{"compound": "monoclinic Mg2SiGeP2As2", "space_group": "C2, monoclinic", "system": "50% unlike-species pairs, C2 ordering", "method": "PET-OMat-S+D3(BJ) (machine-learned potential)", "total energy with respect to the C2 configuration with 67% unlike-atom pairs [meV per atom]": 1.731}
{"compound": "monoclinic RbLiH2Br2Cl2", "space_group": "C2, monoclinic", "system": "44% unlike-species pairs, C2 ordering", "method": "DFT-PBEsol", "total energy with respect to the C2 configuration with 67% unlike-atom pairs [meV per atom]": 2.311}